Calculated properties

[HSEsol+SOC] ordered Ga₀.₈Al₀.₂P₀.₆Sb₀.₄ (space group Cm), (0 1 0) slab, t_film = 8.1 Å: ionization energy = 5.45 eV
[mBEEF] MgBaGe (space group P2₁3), (1 1 0) slab, t_film = 15.3 Å: ionization energy = 2.62 eV
[HSE06+D3] TaS2H (space group R3m), sheet, 4 layers (remark: doubtful): ionization energy = 6.76 eV
[r²SCAN] MgCaP (space group I4/mmm), (1 0 0) slab, t_film = 4.1 Å: ionization energy = 3.08 eV
[rev-vdW-DF2] GaAl4P2Sb3 (space group Cm), (010) surface, 8.3 Å film: ionization energy = 5.22 eV
[r²SCAN] K2NiO2 (space group I4/mmm), (110) surface, 8.3 Å film: ionization energy = 4.34 eV
[PBEsol+D3(BJ)] ordered GaP₀.₄As₀.₄Sb₀.₂ (space group C2), (1 0 0) slab, t_film = 8.9 Å: ionization energy = 4.60 eV
[optB88-vdW] Hg3Zn2Te5 (space group Imm2), (100) surface, 8.9 Å film: ionization energy = 5.13 eV